Cu<sub>2</sub>SnS<sub>4</sub> (No. 82) by r2SCAN → density 4.25 g/cm³, cohesive energy 3.54 eV/atom, states at Fermi level 0.842 per eV per atom
La<sub>3</sub>Cu<sub>3</sub>Sb<sub>4</sub> (No. 220) by r2SCAN → density 7.52 g/cm³, energy above competing phases -5 meV/atom, cohesive energy 4.32 eV/atom